Computed values

Dy3 Lu2 Se7 (C2/m, no. 12); r2SCAN; ρ: 7.66 g/cm³; E<sub>hull</sub> (compound itself excluded from the hull): 24 meV/atom; DOS(E<sub>F</sub>): 0.12 per eV per atom
Li1 O2 Sc1 (I4<sub>1</sub>/amd, no. 141); r2SCAN; formation enthalpy: -3.24 eV/atom
As1 Bi1 In2 (P-4m2, no. 115), face: (0 0 1); a learned potential, on slabs that it relaxed and DFT didn't; area-weighted surface energy of the Wulff shape (MLIP-relaxed slabs, no DFT relaxation): 0.52 J/m2; area fraction of the dominant facet family in the Wulff shape (MLIP-relaxed slabs, no DFT relaxation): 53 %; flatness of the Wulff construction from slabs optimized with a machine-learned interatomic potential and not with DFT: 1.02; equilibrium morphology elongation (slabs optimised with an ML potential, not with DFT): 1; sphericity Ψ of the Wulff construction from slabs optimized with a machine-learned interatomic potential and not with DFT: 0.94; area fraction of {001} facets in the Wulff shape (MLIP-relaxed slabs, no DFT relaxation): 0.00 %
Fe1 Sb2 Se4(0001) surface (R-3m, no. 166); r2SCAN+rVV10; specific surface energy: 0.15 J/m2
Ba4 Ir1 O8 Ti1 (Cmmm, no. 65); r2SCAN; magnetic moment per atom: 0.00 μB/atom
Ir1 Mn1 O4 (I4<sub>1</sub>md, no. 109); HSE06; theoretical smallest direct gap: 1.56 eV
Cu2 Sn1 Te4 Tl2(010) surface (Fmm2, no. 42); r2SCAN; specific surface energy: 0.17 J/m2
Ge1 Te2 (I-42d, no. 122); r2SCAN+rVV10; formation enthalpy: -0.02 eV/atom